Calculated properties

Task: estimate the TASK result for oxygen-vacancy–hydrogen complex near the interface of an amorphous La2O3 film on amorphous SiO2 (0.3 angstroms inside the SiO2 (amorphous) from interface 1) (remark: one site in one model; includes a wider rearrangement of the stack; its depth differs with its charge; the same calculation in HSE06 missed its lab check).
Answer: transition level above valence band of amorphous La2O3 (+1/-1) 3.90 eV

Q: What does r2SCAN meta-GGA give for H_i near the a-La2O3/a-HfO2 interface (distance to interface 1 = 0.7 Å, in a-La2O3, CN(O) = 1 at q = +1, CN(Hf) = 1 and CN(La) = 2 at q = -1) (remark: one site in one model; one charge is only metastable; its depth differs with its charge; the same calculation in HSE06 missed its lab check)?
A: The transition level above valence band of amorphous La2O3 (+1/0) is 3.78 eV.